Within r2SCAN, a neutral Fe vacancy in FeNi2 (P-3m1) (27-atom cell) is found to have an avg. 1NN radial relaxation around the defect (+ outward, − inward) of -0.034 angstrom and a maximum host-atom displacement of 0.061 angstrom.
Sn substituting for In in InAl3B2P6 (P1) (1 in 4) was studied in HSE06, where its substitution energy E_sub equals 1.29 eV.
Within PET-MAD-S 1.6 (machine-learned potential), a neutral vacant Hf site (VHf) (7-fold site) in Hf2BN (Cmcm) (32 atoms per supercell, pure elements as reference) is found to have a formation energy of 4.27 eV.
Within r2SCAN, Ta (P6_3/mmc) is found to have an a of 5.447 angstrom and a length of lattice vector c of 8.663 angstrom.